DFT results

* CdGa39N40 (cadmium gallium nitride) (I-4): r2SCAN (remark: the magnetic order is undecided) magnetic moment 0.0 μB per atom
* Sc3C2 (scandium carbide) (C2/m): r2SCAN (remark: the magnetic order is undecided) magnetic moment 0.2 μB per atom
* Sc4Cr5MoO24 (P21212): r2SCAN+rVV10 magnetic moment 0.0 μB per atom
* Mn2Ir3Au2 (I4/mmm): r2SCAN magnetic moment 0.0 μB per atom
* Cu2CdSiTeSe3 (Cm): r2SCAN magnetic moment 0.0 μB per atom
* GeMoO4 (Cmmm): r2SCAN+U magnetic moment 0.0 μB per atom
* CaHgO2 (calcium mercury oxide) (R-3m): HSEsol magnetic moment 0.0 μB per atom
* Ba2ThTe4 (barium thorium telluride) (I-42d): r2SCAN+rVV10 magnetic moment 0.0 μB per atom
* Sr3B2N4 (Pm-3m): r2SCAN magnetic moment 0.0 μB per atom
* ZnGe2O5 (Cmcm): HSE06 magnetic moment 0.0 μB per atom
* Ag8CdAl6TcF32 (P-1): r2SCAN (remark: the magnetic order is undecided) magnetic moment 0.1 μB per atom
* Lu15W8MoO48 (P1): r2SCAN magnetic moment 0.0 μB per atom
* SrLa16Au24Al7 (Cm): PBEsol magnetic moment 0.0 μB per atom
* Mg6NiFeO8 (Immm): r2SCAN+U magnetic moment 0.0 μB per atom
* La12Sc8Al11BO48 (I-4): HSE06 magnetic moment 0.0 μB per atom
* CeCuZn7Co15S32 (R3m): r2SCAN magnetic moment 0.0 μB per atom
* La-Pt-Ga compound La4PtGa3 (Pmm2): r2SCAN+rVV10 magnetic moment 0.0 μB per atom
* Ta3S4 (tantalum sulfide) (P63/m): r2SCAN magnetic moment 0.0 μB per atom
* Ca2MoTeO8 (P2): r2SCAN magnetic moment 0.0 μB per atom
* TcSi2 (technetium silicide) (I4/mmm): r2SCAN magnetic moment 0.0 μB per atom
* As4O8 (C2/c): r2SCAN+rVV10 magnetic moment 0.0 μB per atom
* ordered GaSn0.5Ge0.5Te (R3m): r2SCAN+rVV10 magnetic moment 0.0 μB per atom
* CaY6ThON7 (P4/mmm): r2SCAN+rVV10 magnetic moment 0.0 μB per atom
* Mn2Si2O5(TeO3) (Cm): r2SCAN+U magnetic moment 0.0 μB per atom
* In19Se18 (indium selenide) (P-3m1): r2SCAN+rVV10 magnetic moment 0.0 μB per atom
* Ni3PdAu2 (C2/m): r2SCAN magnetic moment 0.4 μB per atom
* Cd2ZnPSCl (Cc): r2SCAN magnetic moment 0.0 μB per atom
* MgIn2AlSb3Te (P1): r2SCAN+rVV10 magnetic moment 0.0 μB per atom
* CsThSnP3 (cesium thorium tin phosphide) (Cmcm): r2SCAN magnetic moment 0.0 μB per atom
* (NH4)3KSn4F12 (P1): r2SCAN magnetic moment 0.0 μB per atom
* W2Fe2GaSb (tungsten iron gallium antimonide) (I-42d): r2SCAN+rVV10 magnetic moment 0.0 μB per atom
* NaSc(CO3)2 (R-3): r2SCAN magnetic moment 0.0 μB per atom